Computed values

| crystal | space group | case | functional | remark | result |
|---|---|---|---|---|---|
| gaseous VCp(OH)⁺ | - | triplet, cation of: (cyclopentadienyl)(hydroxo)vanadium | B2GP-PLYP-D3(BJ)//ωB97X-D3(BJ) | the singlet is spin-contaminated, so the true gap is probably about twice this | E(singlet) − E(triplet) 0.34 eV |
| the reaction Hf(CH3)Cp2* → Hf(CH3)(Cp)* + (Cp)* on Si-terminated HfSi(210) (axes b < c < a) | - | - | rev-vdW-DF2 | this method missed its lab check | activation barrier relative to the adsorbed reactant 0.30 eV |
| amorphous In-Zn oxide (In:Zn = 5:1) | - | O atom (neighbours In at 2.12 Å (which has 5 O), In at 2.13 Å (5 O), Zn at 2.21 Å (5 O), In at 2.36 Å (6 O); 2.03 Å from the defect) at an O vacancy holding one H (charge +1; as H on metal; the missing O was bonded to 4 In; nearest metals In at 2.0 Å, In at 2.3 Å, In at 2.5 Å, In at 2.9 Å and Zn at 3.4 Å) | HSE06 on r2SCAN geometries | such values missed their lab check; a learned potential made the glass | oxygen-17 quadrupolar coupling C_Q 3.53 MHz; quadrupolar asymmetry parameter ηQ 0.80 |
| In2O3:Br (Ia-3, [Br] = 9.5×10²⁰ cm⁻³, 2.08% of O sites) | - | periodic array of neutral dopants, at the undoped r2SCAN lattice, no spin-orbit coupling | TASK on r2SCAN geometries | not checked against measurements | free-electron count per dopant 1 |
| one V atom on suspended single-layer 1H-MoSe2 with two adjacent Se2 double vacancies, each an empty column | - | where it lands | r2SCAN+rVV10 | - | Bader charge of V 0.91 e; μ_V (Hirshfeld) 1.09 Bohr magnetons; total magnetic moment 1 Bohr magnetons; minimum V–Mo distance 2.43 Å; minimum V–Se distance 2.45 Å |
| alpha-As2Te3 | - | Fe incorporated on the As sublattice, on the 4i site with 6 Te neighbours at a mean 2.88 Å | r2SCAN+rVV10 | this charge state isn't settled | distance between Fe and its nearest neighbor Te in the +2 charge state 2.52 Å; iron displacement from the lattice site in the +2 charge state 0.06 Å; distance between Fe and its nearest neighbor Te in the +1 charge state 2.59 Å; iron displacement from the lattice site in the +1 charge state 0.10 Å; distance between Fe and its nearest neighbor Te in the 0 charge state 2.59 Å; iron displacement from the lattice site in the 0 charge state 0.12 Å |
| single Ta atom on suspended pristine single-layer 1H-MoS2, 4% biaxial tension applied | - | - | rev-vdW-DF2 on r2SCAN+rVV10 geometries | the same calculation in r2SCAN+rVV10 missed its lab check; the highest hop lies on one face, not in the crossing | transition-state energy relative to the isolated atom, for passage through the sheet -2.51 eV |
| gaseous ZrCl | - | name: zirconium monochloride | binary-encounter-Bethe (BEB) theory on G0W0 levels//ωB97X-D3(BJ) | not checked against measurements; a ground state's spin is unsure | peak total electron-impact ionisation cross-section 10.7 Å²; electron ionization (EI) cross-section peak energy 55 eV |
| isolated Ni adatom at the B-type step (triangular microfacet) on Pd(111) | - | - | RPBE | the same calculation in r2SCAN+rVV10 missed its lab check on metal adatoms; the slab's magnetism may be an artefact | adsorption energy of the adatom attached to the step from the lower terrace, free-atom reference (negative = bound) -3.575 eV |
| a shorted capacitor of wurtzite Zn0.67Mg0.33O (0001) between Si-ended CoSi2(111) electrodes | - | 8 cation planes thick, ordered alloy with zigzag chains of the rarer cation, fluorite-type CoSi2 strained to fit the film, single domain, at the interface that the polarization points toward | r2SCAN+rVV10 | not checked against measurements; an electrode reconstructed; an interface reacted | number of contacts per unit area between film Zn and electrode Co atoms 7.3 per nm²; shortest distance from a film zinc atom to an electrode cobalt atom 2.77 Å; interatomic distance averaged over Zn(film)···Co(electrode) contacts 2.83 Å; number of contacts per unit area between film Mg and electrode Co atoms 1.2 per nm²; shortest distance from a film magnesium atom to an electrode cobalt atom 2.81 Å; interatomic distance averaged over Mg(film)···Co(electrode) contacts 2.81 Å |
| O vacancy near the Al2O3/4H-SiC(0001) interface | - | 0.8 Å into the amorphous Al2O3 from interface 1, the Si face, (0001), of 4H-SiC against Al2O3 | r2SCAN | one site in one model; one charge is only metastable; includes a wider rearrangement of the stack; the same calculation in HSE06 missed its lab check | (0/-1) charge transition level above the VBM of 4H-SiC 4.24 eV |
| C-type La2O3 | - | P interstitial defect | r2SCAN with HSE06 band edges | a lower state may be missing | highest stable defect charge state 5 e; minimum stable charge state -3 e |
| monoclinic HfO2 | P2_1/c | C-Sc pair (C_{O}–Sc_{Hf}), charge +2, spin 1/2, on the O site with 3 Hf at a mean 2.08 Å, about C1 symmetry, nucleus: Hf with 6 O at 2.03 to 2.29 Å and 1 C at 2.44 Å, 2.44 Å from the atom with the most spin | HSE06 | - | local spin population from Voronoi analysis 0.052 electrons; s-projected spin magnetization within the atom's PAW sphere 0.002 electrons; l = 1 component of the spin population in the atom's PAW sphere 0.004 electrons; d-orbital spin population in the atom's PAW sphere 0.040 electrons |
| monoclinic ZrO2 | P2_1/c | Ca-Si pair (Ca_{Zr}–Si_{Zr}), charge -1, spin 1/2, about C1 symmetry, nucleus: Si with 4 O at 1.62 to 1.69 Å, part of the defect, 3.0 Å from the atom with the most spin | PBEsol on HSE06 geometries | this charge is never the stable one; the isotropic part lacks core polarization | ²⁹Si isotropic hf coupling (Axx + Ayy + Azz)/3 11.5 MHz; b(²⁹Si) (A∥ = a + 2b) -0.41 MHz |
| β-Si3N4(0001), 6.0 nm⁻² NH2 + 6.0 nm⁻² NH, + 2.7 nm⁻² HCl | - | one impact of a neutral 25 eV Ar atom, incident along the normal, aimed at a point 0.1 Å from the highest Si atom, on a line that passes 1.66 Å from H 4.3 Å above the top and 1.73 Å from N 3.3 Å above the top, slab at 0 K, depths below the host's highest atom, negative above it | r2SCAN molecular dynamics | the total energy wasn't well conserved; one trajectory, not a mean | projectile KE after 37.7 fs 20.12 eV; projectile KE after 44.3 fs 18.91 eV; projectile KE after 54.4 fs 11.08 eV; projectile KE after 71.3 fs 5.74 eV; projectile KE after 137.3 fs 0.89 eV; projectile KE after 242 fs 0.79 eV |
| C on Ga's site near the interface of Al2O3 on GaN(0001) | - | 3.3 Å into the GaN from interface 1, the Ga face, (0001), of GaN against Al2O3 | TASK | one site in one model; a metastable level in HSE06; includes a wider rearrangement of the stack; involves a charge at which the stack's own anions bond to each other; an unsure charge correction; the same calculation in HSE06 missed its lab check | ε(+3/+2) − E_VBM, GaN 1.50 eV |